First-principles data

| crystal | space group | case | functional | remark | result |
|---|---|---|---|---|---|
| monoclinic HfO2 | - | point defect Te_O, O site with 3 Hf ligands, mean bond length 2.08 Å, net spin moment 0 μB when the charge is 0 and 1 μB when it is -1 | r2SCAN | from an extrapolated curve; such barriers missed their lab check, and real ones can be far lower | Eb,n (classical, CC diagram, q = 0 before capture) 0.13 eV; Marcus-theory energy barrier to electron capture, initial charge 0 0.15 eV |
| α-quartz SiO2 | P3_221, No. 154 | point defect Re_Si, net spin moment: 4 μB for charge -1, 3 μB for charge -2, metastable defect configuration for charge -2 | HISS | the spin is unsure; a lower electronic state was found; one vibration describes it poorly; such barriers missed their lab check, and real ones can be far lower | Eb,n (classical, CC diagram, q = -1 before capture) 0.08 eV |
| 4H-SiC | - | point defect C_i, total magnetic moment 0 μB for q = +2 and 1 μB for q = +1 | HSE06 | from an extrapolated curve; such barriers missed their lab check, and real ones can be far lower | Eb,n (classical, CC diagram, q = +2 before capture) 1.57 eV |
| beta-Si3N4 | P6_3/m, No. 176 | point defect Y_Si, total magnetic moment 1 μB for q = 0 and 0 μB for q = -1 | DD-r2SCAN | from an extrapolated curve; such barriers missed their lab check, and real ones can be far lower | classical h⁺ capture barrier (CCD curve crossing, q_initial = -1) 0.07 eV |
| diamond cubic Si | - | C_i-Ga_Si complex, net spin moment: 1 μB for charge 0, 0 μB for charge -1, metastable defect configuration for charge -1 | DD-r2SCAN | such barriers missed their lab check, and real ones can be far lower | Eb,n (classical, CC diagram, q = 0 before capture) 0.01 eV; Marcus-theory energy barrier to electron capture, initial charge 0 0.01 eV |
| 2H-AlN | - | point defect Ni_Al, total magnetic moment 2 μB for q = -1 and 1 μB for q = -2 | HSE06 | such barriers missed their lab check, and real ones can be far lower | Eb,n (classical, CC diagram, q = -1 before capture) 0.02 eV; Marcus-theory energy barrier to electron capture, initial charge -1 0.01 eV |
| InGaZnO4 | P2/m, No. 10 | Vac_O-Li_Zn complex, ordered cations, at the O site with nearest neighbours 3 In + 1 Zn (d_avg = 2.12 Å), spin moment 1 μB in the 0 charge state and 0 μB in the -1 charge state | r2SCAN | one charge is never the lowest (negative U); one charge would lose its carrier to a band; such barriers missed their lab check, and real ones can be far lower | Eb,n (classical, CC diagram, q = 0 before capture) 0.24 eV; Marcus-theory energy barrier to electron capture, initial charge 0 0.24 eV; activation barrier for capture of a hole at charge -1, Marcus model 0.43 eV |
| α-Al2O3 | R-3c | Br on O's site, net spin 1 μB at charge +2 and 0 μB at charge +1, in a metastable form at charge +2 | DD-r2SCAN | one charge is never the lowest (negative U); the carrier changes its orbital on the way; one vibration describes it poorly; from an extrapolated curve; such barriers missed their lab check, and real ones can be far lower | classical h⁺ capture barrier (CCD curve crossing, q_initial = +1) 0.01 eV |
| monoclinic ZrO2 | P21/c | Li on Zr's site, net spin 1 μB at charge 0 and 0 μB at charge -1 | HSE06 | such barriers missed their lab check, and real ones can be far lower | Eb,n (classical, CC diagram, q = 0 before capture) 0.88 eV; Marcus-theory energy barrier to electron capture, initial charge 0 0.78 eV |
| wurtzite GaN | - | point defect Sr_Ga, total magnetic moment 2 μB for q = +1 and 1 μB for q = 0 | DD-r2SCAN | the carrier changes its orbital on the way; from an extrapolated curve; such barriers missed their lab check, and real ones can be far lower | Eb,n (classical, CC diagram, q = +1 before capture) 2.42 eV; classical h⁺ capture barrier (CCD curve crossing, q_initial = 0) 0.00 eV |
| zinc-blende Si0.5Ge0.5 | F-43m, No. 216 | point defect Co_Si, ordered-alloy cell, N↑ − N↓ equivalent to 2 μB with defect charge -1 and 3 μB with defect charge -2 | DD-r2SCAN | from an extrapolated curve; such barriers missed their lab check, and real ones can be far lower | classical h⁺ capture barrier (CCD curve crossing, q_initial = -2) 1.23 eV |
| CuAu-I ordered InGaAs2 | P-4m2 | Nb on Ga's site, net spin 1 μB at charge +1 and 2 μB at charge 0 | DD-r2SCAN | such barriers missed their lab check, and real ones can be far lower | Eb,n (classical, CC diagram, q = +1 before capture) 0.05 eV; Marcus-theory energy barrier to electron capture, initial charge +1 0.04 eV; classical h⁺ capture barrier (CCD curve crossing, q_initial = 0) 0.17 eV; activation barrier for capture of a hole at charge 0, Marcus model 0.17 eV |